Compound & Space group & System & Method & Electron affinity [eV] \\
\hline
monoclinic ordered PbS$_{0.75}$Se$_{0.25}$ & P2$_{1}$/m, monoclinic & (100) surface plane, t$_{film}$ = 7.9 Å & HSE & 3.1 \\
cubic Rb$_{2}$PdF$_{6}$ & Fm$\bar{3}$m, cubic & (111) surface plane, t$_{film}$ = 4.9 Å & sX-LDA & 4.4 \\
Sc2S3 & C2/c & (010) surface, 21.7 Å film & WC & 4.5 \\
monoclinic MgSnFeF$_{6}$ & C2, monoclinic & (100) surface plane, t$_{film}$ = 10.5 Å & r²SCAN & 2.7 \\